Simulation summary

We ran r²SCAN+rVV10 on a free-standing (101) film of 6 cation layers cut from tetragonal (P42/nmc) Hf0.5Zr0.5O2 (indexed on a 3.6 × 3.6 × 5.2 Å cell, Hf and Zr in alternate planes, bare, doped with 2 Nd for Hf and 1 O vacancy per 45 Å² cell, dopants in the second cation layer) (remark: not checked against measurements; the doped film is only metastable) and found that its solution energy of Nd taking up hexagonal Nd<sub>2</sub>O<sub>3</sub> and giving off monoclinic HfO<sub>2</sub> is -0.593 eV per Nd and its ΔE<sub>vac</sub>(doped) − ΔE<sub>vac</sub>(undoped) with ΔE<sub>vac</sub> taken as dopant-side face minus far face is -1.29 eV.
We ran LDA on r²SCAN+rVV10 geometries on a freestanding ZrO<sub>2</sub> membrane with (100) faces and 6 cation layers, derived from the polar oIII polymorph (Pca2_1) (polar axis c, 1×2 cell, bare, doped with 2 Nd for Zr and 1 O vacancy per 51 Å² cell, dopants in the second cation layer) (remark: not checked against measurements) and found that its solution energy of Nd taking up hexagonal Nd<sub>2</sub>O<sub>3</sub> and giving off monoclinic ZrO<sub>2</sub> is 0.464 eV per Nd and its ΔE<sub>vac</sub>(doped) − ΔE<sub>vac</sub>(undoped) with ΔE<sub>vac</sub> taken as dopant-side face minus far face is -0.62 eV.